Simulation summary

formula & symmetry & case & method & remark & result \\
\hline
Zr in place of one Ru atom 3.0 Å below the Ru(10-10) surface & - & - & r2SCAN+rVV10 on rescaled rev-vdW-DF2 geometries & the same calculation in rev-vdW-DF2 missed its lab check on pure metals & substitution energy (Zr taken from solid Zr, Ru returned to solid Ru) -0.72 eV; segregation energy (from the like site 4.6 Å deep, negative if this site is favored) -0.28 eV \\
Al(N(CH₃)₂)I2 on Al-terminated D0_23 ZrAl₃(110) & - & - & optB88-vdW//rev-vdW-DF2 & the same calculation in rev-vdW-DF2 missed its lab check; some starts fell apart, so it may be short-lived & adsorption energy (negative if bound) -2.81 eV; formation energy (against Al(s), CH4(g), NH3(g), HI(g) and H2(g)) -3.40 eV \\
Si-Si bond of SiF-Si at a corner of an H-terminated ten-atom silicon cluster (a (111) surface model), oxidized by the HO₂⁻ anion in water & - & extra explicit H2O: 3, etchant: 1 mol/L, reaction type: multistep oxidation & PBE0-D3(BJ)/SMD//B3LYP-D4 & this method missed its lab check & Gibbs energy of the intermediate relative to the separated reactants (with the bond whole, 25 °C) 10.6 kJ/mol; Gibbs energy of the second transition state relative to the separated reactants (Si-O forms, Si-Si breaks, O-O breaks and H transfer, 25 °C) 34.2 kJ/mol \\
beta-carborundum & - & substitutional platinum impurity at the silicon site, 3C polytype, charge +1, spin 1/2, about C1 symmetry, nucleus: Pt with 4 C at 2.01 to 2.03 Å, part of the defect and with the most spin & DFT-HSE06 & transition-metal guests' couplings missed their lab check; much of the isotropic part may be the PAW potential's error; the orbital term is left out, and may be large & principal ¹⁹⁵Pt hyperfine value (smallest in size) 101 MHz; principal ¹⁹⁵Pt hyperfine value (middle in size) -812 MHz; principal ¹⁹⁵Pt hyperfine value (largest in size) -1014 MHz; core-polarization part of the isotropic ¹⁹⁵Pt hyperfine coupling -339 MHz \\
a-InGaZnO₄ at a surface coverage of 6.9 OH/nm² & - & reaction O-H* + InCl3 → O-InCl2* + HCl (first ligand exchange), slab area 1.16 nm² per cell & r2SCAN+rVV10 & not checked against measurements; a more strongly bound state lies off this path; one patch of a glass that a learned potential made; the gas binds more strongly elsewhere, from where a barrier would be higher & adsorption energy before reaction (negative if bound) -2.44 eV \\
tetragonal strontium titanium oxide & - & substitutional cobalt impurity at the titanium site, charge +1, spin 1, about C1 symmetry, nucleus: Co with 6 O at 1.75 to 1.99 Å, part of the defect and with the most spin & DFT-HSE06 & transition-metal guests' couplings missed their lab check; a lower, rearranged state exists; some of the distortion may be the host's own; the orbital term is left out, and may be large & principal ⁵⁹Co hyperfine value (smallest in size) 46.2 MHz; principal ⁵⁹Co hyperfine value (middle in size) -152 MHz; principal ⁵⁹Co hyperfine value (largest in size) -156 MHz; core-polarization part of the isotropic ⁵⁹Co hyperfine coupling -230 MHz \\
β-Si3N4 & P63/m & Ir on Si's site, charge -1, spin 1, about Cs symmetry, nucleus: Si with 4 N at 1.66 to 1.76 Å, 2.98 Å from the atom with the most spin, mean of 2 alike & PBEsol on HSE06 geometries & the ground state is unsure; the isotropic part lacks core polarization & isotropic ²⁹Si hyperfine coupling a -9.93 MHz; axial ²⁹Si hyperfine coupling b (A∥ = a + 2b) 0.72 MHz \\
ordered In₀.₂₅Al₀.₇₅P & P4̄3m & substitutional tungsten impurity at the indium site, ordered phase of the alloy & r2SCAN with HSE06 band edges & spin-orbit coupling matters here, and is left out; less sure for a partly filled d or f shell; a charge may not be stable; the host's gap may be too narrow & transition level above valence band (+2/+1) 0.14 eV; transition level below conduction band (+2/+1) 2.27 eV \\
gaseous As(vinyl)2 & - & name: divinylarsenic & binary-encounter-Bethe (BEB) theory on G0W0 levels//ωB97X-D3(BJ) & not checked against measurements & electron-impact ionization rate coefficient (Maxwellian electrons, kT = 2 eV) 7.7e-16 m³/s; electron-impact ionization rate coefficient (Maxwellian electrons, kT = 3 eV) 4.8e-15 m³/s; electron-impact ionization rate coefficient (Maxwellian electrons, kT = 5 eV) 2.6e-14 m³/s; electron-impact ionization rate coefficient (Maxwellian electrons, kT = 10 eV) 1.2e-13 m³/s \\
AlTa₂C & P6₃/mmc & vacancy-assisted osmium migration, on the Al sublattice, in a pair with one Al vacancy & RPBE on r2SCAN geometries & the same calculation in r2SCAN missed its lab check; diffusion in real samples may be far faster & activation energy of diffusion with equilibrium vacancies (against bulk Al) 3.76 eV \\
Al(Me-amd)(C2H5) adsorbed on Al-terminated NiAl(100) & - & Me-amd: N,N'-dimethylacetamidinate & RPBE//rev-vdW-DF2 & the same calculation in rev-vdW-DF2 missed its lab check & formation energy (against Al(s), CH4(g), NH3(g) and H2(g)) 4.70 eV \\
perovskite SrTiO3 with 2 Ba for Sr and 2 Zr for Ti in 8 formula units & - & one quasi-random cell, stress-free, space group Cc, pseudocubic axes a ≤ b ≤ c & PBEsol on r2SCAN+rVV10 geometries & not checked against measurements & mean Born effective charge of Ti along a 6.39 e; mean Born effective charge of Ti along b 6.39 e; mean Born effective charge of Ti along c 5.89 e; mean Born effective charge of Zr along a 6.60 e; mean Born effective charge of Zr along b 6.60 e; mean Born effective charge of Zr along c 6.08 e \\
V_O–N complex near the Al₂O₃/4H-SiC(0001) interface & - & 0.8 Å from interface 1 on the amorphous Al₂O₃ side, Si-face (0001) 4H-SiC/Al₂O₃ interface & TASK & one site in one model; includes a wider rearrangement of the stack; the same calculation in HSE06 missed its lab check & transition level above valence band of 4H-SiC (0/-1) 0.57 eV \\
clean TiO₂(110) (rutile) & - & etch step *OH + *OH → *O + H2O(g) (H2O forming from OH and a neighbouring OH; once the site has reacted with 2 HCl), 1.15 nm^2 surface supercell & HSE06-D3(BJ)//r2SCAN+rVV10 & not checked against measurements; sensitive to the slab's thickness; the initial surface may have a lower form & reaction energy (to the separated products) 2.23 eV; reaction energy (to the adsorbed products, before desorption) 0.57 eV \\
MgO (magnesia) & - & substitutional technetium impurity at the magnesium site, charge 0, spin 1/2, about D4h symmetry & DFT-HSE06 & - & net spin on all the Mg atoms 0.01 electrons; net spin on all the O atoms 0.15 electrons; net spin on all the Tc atoms 0.83 electrons \\
AlN (aluminium nitride) & - & substitutional magnesium impurity at the aluminum site, total magnetic moment 1 μB for q = 0 and 0 μB for q = -1 & HISS & such barriers missed their lab check, and real ones can be far lower & Marcus capture barrier (hole capture at charge -1) 0.01 eV \\